According to DFT (r2SCAN), Y2PtGe (P2_1/m, monoclinic) has an elastic stiffness constant C46 of 0.4 GPa. At the DFT (r2SCAN) level, PdCuAuIn (F-43m, cubic) shows a number of electrons in occupied 5s states per In atom of 1.2, a centroid of the occupied In 5s PDOS (E_F = 0) of -6.66 eV, a number of electrons in occupied 5p states per In atom of 2.4 and a centroid of the occupied In 5p PDOS (E_F = 0) of -3.86 eV. According to DFT (r2SCAN), Rb2TlSbF6 (R3, rhombohedral) has a m_e* of 0.83 m_0. According to DFT (r2SCAN), V4MoFe3 (Pmmm, orthorhombic) has a normalized volume derivative of the magnetic moment, (V/M)(dM/dV) of 2.97 and a bulk modulus of 133 GPa. At the DFT (r2SCAN) level, La4AuGeN (Cmcm, orthorhombic) shows a number of electrons in occupied 5d states per La atom of 1.9, a centroid of the occupied La 5d PDOS (E_F = 0) of -1.96 eV, a number of electrons in occupied 4f states per La atom of 0.2, a centroid of the occupied La 4f PDOS (E_F = 0) of -1.99 eV, a number of electrons in occupied 5d states per Au atom of 9.5 and a centroid of the occupied Au 5d PDOS (E_F = 0) of -4.81 eV. According to DFT (r2SCAN), IrCuAg (P4/nmm) has a CIE L* of 86, a CIE 1976 a* coordinate of -1, a CIELAB b* (+ yellow, − blue) of 3 and a CIELAB chroma C* of 3. At the DFT (r2SCAN) level, ScAg5Zn6 (Immm, orthorhombic) shows an average net Bader charge per Sc atom of 1.48 e, an average net Bader charge per Ag atom of -0.38 e and an average net Bader charge per Zn atom of 0.07 e. According to r²SCAN+rVV10, C16H15NO (P1, triclinic) has a distance to the convex hull of 152 meV atom⁻¹, a cohesive energy (E_coh) of 5.12 eV/atom and a ρ_calc of 1.34 g cm⁻³. At the r²SCAN+rVV10 level, SrIn2USe4 (P2/m) shows a distance to the convex hull of 109 meV atom⁻¹, a cohesive energy (E_coh) of 4.25 eV/atom, a ρ_calc of 6.03 g cm⁻³ and a formation energy with SOC of -1.244 eV/atom. According to r²SCAN+rVV10, AgMn(IO3)4 (P-1) has an average spin moment per Mn atom including induced moments of 4 μB. At the DFT (r2SCAN) level, ScGa2 (Imma, orthorhombic) shows a ħω_p of 4.33 eV, a r.m.s. Fermi speed of 4.91 ×10⁵ m/s, a ρ_0λ product of 13.7 ×10⁻¹⁶ Ω m², a minimum unscreened plasma frequency of 4.01 eV, a maximum Drude plasma frequency of 4.85 eV and a product of resistivity and electron mean free path along the most favourable axis of 10.4 ×10⁻¹⁶ Ω m². At the DFT (r2SCAN) level, Sc3MgHf2 (P4/mmm) shows a distance between the nearest scandium and hafnium atoms of 3.12 Å, a nearest-neighbour Mg–Mg distance of 3.22 Å and a nearest-neighbour Sc–Sc distance of 3.22 Å. According to DFT (r2SCAN), YSc2AgC (P4/mmm) has a D(E_F) of 0.53 per eV per atom. According to r²SCAN+rVV10, MgPuBr6 (P-31m) has a hole eff. mass (ab plane) of 4.2 m_0 and a hole effective mass along the c axis of 1.7 m_0. According to DFT (r2SCAN), FeNi5Ir2 (Pbam) has a nearest-neighbour Ni–Ni distance of 2.53 Å, a distance between the nearest iron and iridium atoms of 2.54 Å and a distance between the nearest nickel and iridium atoms of 2.54 Å. At the r²SCAN+rVV10 level, GeVTe6 (C2/m, monoclinic) shows an elastic stiffness constant C44 of 28.5 GPa, an elastic stiffness constant C55 of 8.3 GPa, an elastic stiffness constant C66 of 12.5 GPa, an elastic stiffness constant C15 of 1.0 GPa, an elastic stiffness constant C25 of -0.6 GPa and an elastic stiffness constant C35 of -4.8 GPa. At the DFT (r2SCAN) level, SrF4 (C2/m, monoclinic) shows a volume of 13.7 Å3/atom. At the DFT (r2SCAN) level, Ta5Nb4Sn2 (P-1, triclinic) shows a D(E_F) of 0.81 per eV per atom. According to DFT (r2SCAN), LaPd12Bi3 (P4/mmm, tetragonal) has an interband part of Im ε(ω) at a photon energy of 0.5 eV of 65, an interband part of Im ε(ω) at a photon energy of 0.75 eV of 54, an interband part of Im ε(ω) at a photon energy of 1 eV of 33, an interband part of Im ε(ω) at a photon energy of 1.25 eV of 28, an interband part of Im ε(ω) at a photon energy of 1.5 eV of 26 and an interband part of Im ε(ω) at a photon energy of 2 eV of 30. At the DFT (r2SCAN) level, MgPd5Ag4 (P4/mmm, tetragonal) shows a shear modulus of elasticity of 34.1 GPa, a Young's modulus of elasticity of 94.2 GPa, a lateral contraction ratio ν of 0.38, a ρ_calc of 10.3 g cm⁻³, a bulk modulus of 130 GPa and a universal anisotropy factor A_U of 12. According to DFT (r2SCAN), CaIrP (P2_13, cubic) has a formation energy from the elements of -1.13 eV/atom. According to DFT (r2SCAN), Au4In3Sn3 (P3m1, trigonal) has a PDOS(E_F) of gold 5d orbitals per eV per atom of Au of 0.089, a PDOS(E_F) of indium 5s orbitals per eV per atom of In of 0.11, a PDOS(E_F) of indium 5p orbitals per eV per atom of In of 0.27, a PDOS(E_F) of tin 5s orbitals per eV per atom of Sn of 0.091 and a PDOS(E_F) of tin 5p orbitals per eV per atom of Sn of 0.38. According to DFT (r2SCAN), LaMnGa3 (Pm-3m, cubic) has a distance between the nearest manganese and gallium atoms of 2.34 Å and a distance between the nearest lanthanum and gallium atoms of 3.30 Å. According to DFT (r2SCAN), Zr2Se2S (Immm, orthorhombic) has a distance between the nearest zirconium and sulfur atoms of 2.55 Å and a distance between the nearest zirconium and selenium atoms of 2.69 Å.